1. Ga vacancy near the interface of Al2O3 on GaN(0001), 6.1 Å deep in GaN from interface 1, the Ga-polar (0001) face of GaN in contact with Al$_2$O$_3$, 4-fold N coordinated: hybrid DFT (HSE06) (remark: one site in one model; not converged with the cell's size; this method missed its lab check) E(-2/-3) − E$_V$, with E$_V$ of GaN 2.03 eV, thermodynamic transition level (-2/-3), energy below the conduction band edge of GaN 1.18 eV, -2/-3 trap level above the valence band edge of amorphous Al$_2$O$_3$ 2.40 eV, energy from the -2/-3 transition level up to the amorphous Al$_2$O$_3$ CBM 3.03 eV
2. SiO$_2$/GaN(1$\bar{1}$00) interface with a nearby nitrogen vacancy, 6.2 Å inside the GaN layer from interface no. 2, 4-fold Ga coordination: hybrid DFT (HSE06) (remark: one site in one model; this method missed its lab check) E(+3/+1) − E$_V$, with E$_V$ of GaN 0.38 eV, thermodynamic transition level (+3/+1), energy below the conduction band edge of GaN 2.83 eV, +3/+1 trap level above the valence band edge of amorphous SiO$_2$ 1.65 eV, energy from the +3/+1 transition level up to the amorphous SiO$_2$ CBM 5.82 eV, E(+1/0) − E$_V$, with E$_V$ of GaN 3.02 eV, thermodynamic transition level (+1/0), energy below the conduction band edge of GaN 0.19 eV
3. interstitial H near the Si$_3$N$_4$/GaN interfaces on both polar faces, 5.4 Å into the GaN from interface 2, the N face, (000-1), of GaN against Si3N4, bonded to 1 Ga + 1 N at charge +1, bonded to 3 Ga at charge -1: DFT (r2SCAN) (remark: one site in one model; the same calculation in HSE06 missed its lab check) E(+1/-1) − E$_V$, with E$_V$ of GaN 2.16 eV
4. N vacancy near the pseudomorphic Al$_{0.25}$Ga$_{0.75}$N/GaN(0001) interface, 6.1 Å into Al$_{0.25}$Ga$_{0.75}$N from interface 1, the Ga-polarity (0001) surface of GaN adjoining Al$_{0.25}$Ga$_{0.75}$N, 1 Al + 3 Ga first neighbours: TASK (remark: one site in one model; a metastable level in HSE06; the same calculation in HSE06 missed its lab check) E(+3/+2) − E$_V$, with E$_V$ of GaN 0.06 eV